Crystal & System & Functional & Remark & XPS chemical shift ΔE$_{b}$ of the O 1s level relative to its mean in the defect-free film [eV] \\
\hline
InGaZnO$_{4}$ (amorphous, quench rate = 3 K/ps) & O atom (of a hydroxyl; neighbours Ga at 1.94 Å (which has 4 O), In at 2.29 Å (5 O), In at 2.59 Å (6 O); H at 0.976 Å; 0.98 Å from the defect) at an O vacancy holding two H (charge +2; as one H on metal and a hydroxyl; the missing O was bonded to 2 In, 1 Ga and 1 Zn; nearest metals Ga at 1.9 Å, Zn at 2.1 Å, In at 2.3 Å, In at 2.5 Å and Zn at 3.3 Å) & LAK ΔSCF on r2SCAN geometries & a learned potential made the glass; without the cell's charged background, about 0.2 eV higher per unit of positive charge & 2.11 \\